Computed values

An O atom (neighbours Zn at 1.94 Å (which has 4 O), Zn at 1.94 Å (4 O), In at 2.06 Å (5 O)) in amorphous In-Zn oxide (In:Zn = 1:5) (defect-free, quenched sample 6) was studied in r2SCAN meta-GGA (remark: not checked against measurements; a learned potential made the glass), where its initial-state O 1s binding-energy shift (relative to its element's mean in the defect-free film) equals -0.25 eV. Within r2SCAN meta-GGA, an O atom (bonded to 4 Zn; 3.10 Å from the defect) at interstitial H (charge -1; as H on metal; nearest metals Zn at 1.7 Å, In at 2.0 Å, Zn at 2.7 Å, In at 2.8 Å and Zn at 2.9 Å) in amorphous oxide of In and Zn in the atomic ratio 1:2 (remark: not checked against measurements; a learned potential made the glass; usually not the lowest form at this charge; includes a lasting rearrangement of the glass; without the cell's charged background, about 0.2 eV higher per unit of positive charge; with the core hole its sign may differ) is found to have an initial-state O 1s binding-energy shift (relative to its element's mean in the defect-free film) of -0.33 eV and an initial-state O 1s binding-energy shift (relative to the same atom without the defect) of -0.19 eV.